cubic TiCrFeGa (F-43m, cubic) | r2SCAN | electron density-of-states effective mass 3.6 m_0 | CB effective density of states at 300 K 1.7e+20 cm^-3 | spacing of the two lowest conduction bands in the spin channel of the CBM 0.49 eV | separation between the spin-up and spin-down conduction band minima 0.41 eV | valence-band hole effective mass 0.52 m_0 | m*_DOS,h 0.66 m_0
Na2Al2O(BO3)2 (P-31c) | r2SCAN | electron density-of-states effective mass 0.53 m_0 | CB effective density of states at 300 K 9.7e+18 cm^-3 | energy difference between the first and second conduction bands 0.56 eV | valence-band hole effective mass 8.9 m_0 | m*_DOS,h 13 m_0 | valence-band effective DOS at 300 K 1.2e+21 cm^-3
orthorhombic Na2MnSe2 (Ibam, orthorhombic) | r2SCAN+rVV10 | electron density-of-states effective mass 0.50 m_0 | CB effective density of states at 300 K 8.8e+18 cm^-3 | spacing of the two lowest conduction bands in the spin channel of the CBM 0.34 eV | valence-band hole effective mass 3.6 m_0 | m*_DOS,h 6.5 m_0 | valence-band effective DOS at 300 K 4.1e+20 cm^-3
cubic Na2SiH6 (Fm-3m, cubic) | r2SCAN | electron density-of-states effective mass 0.40 m_0 | CB effective density of states at 300 K 6.3e+18 cm^-3 | energy difference between the first and second conduction bands 2.94 eV | valence-band hole effective mass 0.90 m_0 | m*_DOS,h 2.2 m_0 | valence-band effective DOS at 300 K 8e+19 cm^-3
orthorhombic Rb4OSe (Fddd, orthorhombic) | r2SCAN+rVV10 | electron density-of-states effective mass 0.34 m_0 | CB effective density of states at 300 K 4.9e+18 cm^-3 | energy difference between the first and second conduction bands 1.12 eV | valence-band hole effective mass 18 m_0 | m*_DOS,h 19 m_0 | valence-band effective DOS at 300 K 2.1e+21 cm^-3
orthorhombic CaLaO(BO3) (Pnma, orthorhombic) | r2SCAN | electron density-of-states effective mass 0.66 m_0 | CB effective density of states at 300 K 1.3e+19 cm^-3 | energy difference between the first and second conduction bands 0.31 eV | valence-band hole effective mass 1.9 m_0 | m*_DOS,h 2.1 m_0 | valence-band effective DOS at 300 K 7.7e+19 cm^-3
triclinic C12H19Cl2N3OPd (P-1, triclinic) | r2SCAN+rVV10 | electron density-of-states effective mass 3.3 m_0 | CB effective density of states at 300 K 1.5e+20 cm^-3 | energy difference between the first and second conduction bands 0.07 eV | valence-band hole effective mass 47 m_0 | m*_DOS,h 18 m_0 | valence-band effective DOS at 300 K 1.9e+21 cm^-3
monoclinic Cs2SnW3O12 (C2, monoclinic) | r2SCAN | electron density-of-states effective mass 6.3 m_0 | CB effective density of states at 300 K 4e+20 cm^-3 | energy difference between the first and second conduction bands 0.49 eV | valence-band hole effective mass 5.8 m_0 | m*_DOS,h 12 m_0 | valence-band effective DOS at 300 K 1e+21 cm^-3
C12H16BrFN2Pd (P-1) | r2SCAN+rVV10 | electron density-of-states effective mass 3.7 m_0 | CB effective density of states at 300 K 1.8e+20 cm^-3 | energy difference between the first and second conduction bands 0.22 eV | valence-band hole effective mass 18 m_0 | m*_DOS,h 9.8 m_0 | valence-band effective DOS at 300 K 7.7e+20 cm^-3
Sr2Ti4O9F2 (C2/m) | r2SCAN | electron density-of-states effective mass 3.3 m_0 | CB effective density of states at 300 K 1.5e+20 cm^-3 | energy difference between the first and second conduction bands 0.19 eV | valence-band hole effective mass 4.0 m_0 | m*_DOS,h 6.7 m_0 | valence-band effective DOS at 300 K 4.3e+20 cm^-3
orthorhombic CrThS3 (Pnma, orthorhombic) | r2SCAN | electron density-of-states effective mass 3.3 m_0 | CB effective density of states at 300 K 1.5e+20 cm^-3 | spacing of the two lowest conduction bands in the spin channel of the CBM 0.00 eV | valence-band hole effective mass 5.9 m_0 | m*_DOS,h 4.0 m_0 | valence-band effective DOS at 300 K 2e+20 cm^-3
tetragonal AgHgInF6 (P4_2nm, tetragonal) | r2SCAN | electron density-of-states effective mass 0.46 m_0 | CB effective density of states at 300 K 7.9e+18 cm^-3 | energy difference between the first and second conduction bands 1.32 eV | valence-band hole effective mass 5.0 m_0 | m*_DOS,h 20 m_0 | valence-band effective DOS at 300 K 2.3e+21 cm^-3
NaSbS2 (C2/m) | r2SCAN | electron density-of-states effective mass 0.59 m_0 | CB effective density of states at 300 K 1.1e+19 cm^-3 | energy difference between the first and second conduction bands 0.71 eV | valence-band hole effective mass 0.16 m_0 | m*_DOS,h 1.2 m_0 | valence-band effective DOS at 300 K 3.3e+19 cm^-3
orthorhombic Sr2VO4Cl (Pbcm, orthorhombic) | r2SCAN | electron density-of-states effective mass 5.9 m_0 | CB effective density of states at 300 K 3.6e+20 cm^-3 | energy difference between the first and second conduction bands 0.00 eV | valence-band hole effective mass 3.4 m_0 | m*_DOS,h 4.4 m_0 | valence-band effective DOS at 300 K 2.3e+20 cm^-3
monoclinic CuIrS2 (P2/m, monoclinic) | r2SCAN | electron density-of-states effective mass 0.65 m_0 | CB effective density of states at 300 K 1.3e+19 cm^-3 | energy difference between the first and second conduction bands 0.55 eV | valence-band hole effective mass 1.4 m_0 | m*_DOS,h 3.8 m_0 | valence-band effective DOS at 300 K 1.9e+20 cm^-3
triclinic Cs3Pb2P7O21 (P-1, triclinic) | r2SCAN | electron density-of-states effective mass 4.6 m_0 | CB effective density of states at 300 K 2.4e+20 cm^-3 | energy difference between the first and second conduction bands 0.00 eV | valence-band hole effective mass 18 m_0 | m*_DOS,h 8.6 m_0 | valence-band effective DOS at 300 K 6.3e+20 cm^-3
tetragonal CaCoF4 (I4/mcm, tetragonal) | r2SCAN+U | electron density-of-states effective mass 2.5 m_0 | CB effective density of states at 300 K 9.7e+19 cm^-3 | spacing of the two lowest conduction bands in the spin channel of the CBM 0.17 eV | valence-band hole effective mass 27 m_0 | m*_DOS,h 18 m_0 | valence-band effective DOS at 300 K 2e+21 cm^-3
Na2AgBiBr6 (R3) | r2SCAN+rVV10 | electron density-of-states effective mass 1.9 m_0 | CB effective density of states at 300 K 6.4e+19 cm^-3 | energy difference between the first and second conduction bands 0.73 eV | valence-band hole effective mass 1.0 m_0 | m*_DOS,h 2.4 m_0 | valence-band effective DOS at 300 K 9.4e+19 cm^-3
tetragonal KSn (I4_1/acd, tetragonal) | r2SCAN | electron density-of-states effective mass 1.5 m_0 | CB effective density of states at 300 K 4.4e+19 cm^-3 | energy difference between the first and second conduction bands 0.00 eV | valence-band hole effective mass 0.63 m_0 | m*_DOS,h 0.52 m_0 | valence-band effective DOS at 300 K 9.5e+18 cm^-3
sodalite-type Cd4Al6O12S | r2SCAN | electron density-of-states effective mass 0.40 m_0 | CB effective density of states at 300 K 6.3e+18 cm^-3 | energy difference between the first and second conduction bands 2.87 eV | valence-band hole effective mass 17 m_0 | m*_DOS,h 29 m_0 | valence-band effective DOS at 300 K 3.9e+21 cm^-3
PuBr3-type neptunium tribromide | r2SCAN+rVV10 | electron density-of-states effective mass 11 m_0 | CB effective density of states at 300 K 9.2e+20 cm^-3 | spacing of the two lowest conduction bands in the spin channel of the CBM 0.00 eV | valence-band hole effective mass 7.0 m_0 | hole effective mass parallel to the layers 5.0 m_0 | m*_DOS,h 8.9 m_0
Mn2GeSe4 (I-42m) | r2SCAN+rVV10 | electron density-of-states effective mass 0.89 m_0 | CB effective density of states at 300 K 2.1e+19 cm^-3 | spacing of the two lowest conduction bands in the spin channel of the CBM 1.06 eV | valence-band hole effective mass 3.2 m_0 | m*_DOS,h 7.3 m_0 | valence-band effective DOS at 300 K 4.9e+20 cm^-3
cubic Cs2MgSnBr6 (Fm-3m, cubic) | r2SCAN+rVV10 | electron density-of-states effective mass 0.90 m_0 | CB effective density of states at 300 K 2.1e+19 cm^-3 | energy difference between the first and second conduction bands 1.53 eV | valence-band hole effective mass 1.1 m_0 | m*_DOS,h 5.8 m_0 | valence-band effective DOS at 300 K 3.5e+20 cm^-3
monoclinic CsIn4Cl5 (C2/m, monoclinic) | r2SCAN+rVV10 | electron density-of-states effective mass 1.4 m_0 | CB effective density of states at 300 K 4.2e+19 cm^-3 | energy difference between the first and second conduction bands 0.59 eV | valence-band hole effective mass 0.81 m_0 | m*_DOS,h 1.4 m_0 | valence-band effective DOS at 300 K 4.2e+19 cm^-3